Calculated properties

At the r2SCAN+U level, orthorhombic FeGa₂O₄ (#74) (remark: without scattering by spins) shows a κph,a (300 K, r2SCAN+U BTE) of 21.07 W/mK, a lattice thermal conductivity along the b axis at 300 K (BTE, r2SCAN+U) of 22.19 W/mK, a κL along c at 300 K (r2SCAN+U, phonon BTE) of 21.22 W/mK, a lattice thermal conductivity along the most conductive direction at 300 K (BTE, r2SCAN+U) of 22.19 W/mK and an average lattice thermal conductivity of the isotopically pure crystal at 300 K (BTE, r2SCAN+U) of 21.66 W/mK.
According to G0W0@r2SCAN, tetragonal Sc₂Ag₃ (#139) has a τe at 2 eV (G₀W₀) of 3.05 fs, a G₀W₀ IMFP for 2 eV electrons of 0.6 nm, a G₀W₀ IMFP for 5 eV electrons of 0.4 nm, a hot-hole lifetime at 2 eV (G0W0) of 3.7 fs and a hole IMFP at 2 eV (G0W0) of 2.5 nm.
According to r2SCAN+DMFT at 600 K with a fixed double counting, paramagnetic, with an assumed rate for phonons, orthorhombic CrFe₁₄Si (#65) has a ρ_DMFT(600 K) of 88 μΩ cm and a S(600 K) from paramagnetic DMFT of -4 uV/K.
According to Meep, on r2SCAN, cubic Fe₇InN₂ (#225) has a dense L/S contrast of the mask of 92.6 % and a reticle-induced offset in best focus between two pitches of 9.5 nm.
At the r2SCAN+U level, the (101) surface plane of monoclinic Li₂NiMn(PO₄)₂ (#11) shows an E_surf of 0.82 J/m2.
At the r2SCAN level, tetragonal Lu₂BC₂ (#139) shows a total magnetic moment per atom of 0.00 μB per atom.
According to PBEsol, Pd4Au3 (R-3m) has a V/N of 15.6 Å3/atom.
At the r2SCAN level, hexagonal LiBaSb (#194) shows a total magnetic moment per atom of 0.00 μB per atom.
According to r2SCAN, BaPd5 (P6/mmm) has a D_calc of 9.57 g/cm3, an energy relative to the most stable decomposition products of -16 meV atom⁻¹, a cohesive energy (E_coh) of 4.11 eV/atom and a DOS(EF) of 0.91 per eV per atom. In the lab, it shows a density of 9.66 g/cm³ (CaCu5 type, X-ray density, X-ray powder diffraction).
According to r2SCAN+rVV10, orthorhombic TiGeO₄ (#65) has a V/N of 9.8 Å3/atom.
According to r2SCAN+U, Li4Fe2Si3O10 (C2/c) has a bulk modulus B0 of 87 GPa.
According to Boltzmann equation in PET-MAD, on a structure that the potential relaxed and DFT didn't, α-Bi2O3 (P21/c) (temperature: 300, grain: 20) has an average lattice thermal conductivity at 300 K for a grain size of 20 nm (BTE, machine-learning potential) of 1.20 W/mK.
According to Boltzmann equation in r2SCAN+U, GdMoO4F (P21/c) (remark: without scattering by spins) has a κ_lat anisotropy ratio (max/min) at 300 K from BTE calculations using r2SCAN with a Hubbard U correction of 1.32, a κ_lat along the lowest-conductivity axis (T = 300 K, BTE, r²SCAN+U) of 1.86 W/mK and an average κ_lat (r2SCAN+U, 300 K) of 2.11 W/mK.
At the Boltzmann equation in r2SCAN level, hexagonal Sc₄InN₃ (#194) shows a ratio of coherence conductivity κc to total lattice thermal conductivity κL at 300 K (BTE with the r2SCAN functional) of 1.05 % and an average frequency-normalised phonon linewidth at 300 K (Boltzmann transport, r2SCAN) of 0.75 %.
According to r2SCAN, MgAu3 (Pm-3m) has a D_calc of 14.77 g/cm3, an energy relative to the most stable decomposition products of 18 meV atom⁻¹, a cohesive energy (E_coh) of 3.39 eV/atom and a DOS(EF) of 0.29 per eV per atom.
At the r2SCAN level, Ta3N5 (Cmcm) shows an elastic shear modulus of 109 GPa and an elastic modulus (E) of 286 GPa.